Cu7S3Cl4 [P3m1] / r²SCAN, from the optical spectrum / free-carrier plasma energy: 2.35 eV
La4In3 [I4/mmm] / r²SCAN, from the optical spectrum / free-carrier plasma energy: 2.82 eV
Sn3Sb2Te2 [R-3m] / r²SCAN, from the optical spectrum / free-carrier plasma energy: 5.54 eV
Pd3Mg3LiGeSb2 [Imm2] / r²SCAN+rVV10, from the optical spectrum / free-carrier plasma energy: 5.14 eV
Ba3LaZr2Ti2N8 [Pm] / r²SCAN+rVV10, from the optical spectrum / free-carrier plasma energy: 1.65 eV
TaZr3Sc3N8 [C2/m] / r²SCAN, from the optical spectrum / free-carrier plasma energy: 4.69 eV
Tb2PBr2 [P-3m1] / r²SCAN, from the optical spectrum / free-carrier plasma energy: 3.36 eV
HfLu3Te4 [Pm-3m] / r²SCAN+rVV10, from the optical spectrum / free-carrier plasma energy: 3.90 eV